crystal	case	theory	remark	result
HfF* → Hf* + F* step on the (100) surface of HfN with mixed Hf/N termination	-	optB88-vdW//rev-vdW-DF2	this method puts whole depositions too far uphill	ΔEr (each adsorbed species calculated separately) 0.52 eV
reaction SiH2I2* → SiHI2* + H* on Si-terminated CoSi2(111) precovered with 1.8 PF3 per nm²	1.12 nm² cell	RPBE//rev-vdW-DF2	not checked against measurements	ΔEr (each adsorbed species calculated separately) -0.75 eV
the reaction H2O* → OH* + H* on Rh(211) precovered with 1.7 (EtCp) per nm²	1.78 nm² cell	r2SCAN+rVV10//rev-vdW-DF2	not checked against measurements; the slab's lower magnetic state isn't used	ΔEr (each adsorbed species calculated separately) -0.58 eV
reaction Ta(N(CH3)2)5(NH2)* → Ta(HN(CH3)2)(N(CH3)2)4(NH)* on N-terminated ε-TaN(10-11)	-	RPBE//rev-vdW-DF2	this method puts whole depositions too far uphill	ΔEr (each adsorbed species calculated separately) -0.64 eV
bixbyite-structure In2O3(111) surface hydroxylated with 3.4 bridge-bonded OH per nm²	reaction OH* + phenol → OPh* + H2O (surface group's replacement), 1.78 nm² cell	HSE06-D3(BJ)//r2SCAN+rVV10	not checked against measurements; the product isn't quite the equation's	ΔE_rxn from the separated reactants to the separated products -0.68 eV; E(adsorbed products) − E(separated reactants), before desorption -1.88 eV; energy required to desorb the gaseous product 1.20 eV
reaction MoI* → Mo* + I* on Mo/Si-terminated tetragonal MoSi2(110)	-	rev-vdW-DF2	this method puts whole depositions too far uphill	ΔEr (each adsorbed species calculated separately) 0.58 eV
reaction Hf(CH3)2Cp2* + H* → Hf(CH3)2(Cp)* + CpH* on Si-terminated HfSi(210) (axes b < c < a)	-	optB88-vdW//rev-vdW-DF2	this method puts whole depositions too far uphill	ΔEr (each adsorbed species calculated separately) -0.39 eV
*CCCHCO → *CCHCC + *O over Ir(100)	-	optB88-vdW//rev-vdW-DF2	not checked against measurements	ΔEr (each adsorbed species calculated separately) 0.28 eV
hydrogenated a-Si containing 10 atomic percent hydrogen (represented by H12Si108)	reaction Si-H + HBr → Si-Br + H2 of one molecule with one Si-H bond, at one 1.5 Å bond picked as typical, with the attacked Si bonded to 2 H and 2 Si, and the leaving H to 1 Si	PBE0-D3(BJ) on r2SCAN+rVV10 geometries	the same calculation in r2SCAN+rVV10 missed its lab check on reaction energies; a learned potential made the glass; some cells of the glass have a lower form; the molecule splits at another bond first	final-state energy relative to the free reactant molecule and pristine glass (by-product in the gas phase, negative if exoergic) -0.42 eV
the reaction SiBrI2* → SiBrI* + I* on Sc/Si-terminated ScSi(010) (axes c < a < b)	-	RPBE//rev-vdW-DF2	not checked against measurements	ΔEr (each adsorbed species calculated separately) -1.20 eV
hydroxylated rutile SnO2(110) with 4.7 on-top OH and 4.7 bridging OH per square nanometre	reaction O-H* + SnCl2 → O-SnCl* + HCl (first ligand exchange), 1.29 nm² cell	RPBE//r2SCAN+rVV10	not checked against measurements; sensitive to the slab's thickness	ΔE_rxn from the separated reactants to the separated products 0.57 eV; reaction energy at the most stable site found, from separated reactants to separated products 0.17 eV; E(adsorbed products) − E(separated reactants), before desorption 0.38 eV; energy required to desorb the gaseous product 0.19 eV
adsorbate-free m-ZrO2(-111)	ligand transfer O* + TiF4 → O-TiF3* + F*, which hands F to a top Zr atom (originally bonded to 6 O), 1.33 nm² cell	HSE06-D3(BJ)//r2SCAN+rVV10	not checked against measurements; the ligand ends on another atom	reaction energy relative to the separated reactants, at the most favorable site found -3.13 eV